Simulation summary

Co2 Si2 Tb1 (I4/mmm), (101) facet, top layer a half layer of Tb, then Co by DFT-r2SCAN → work function φ 3.38 eV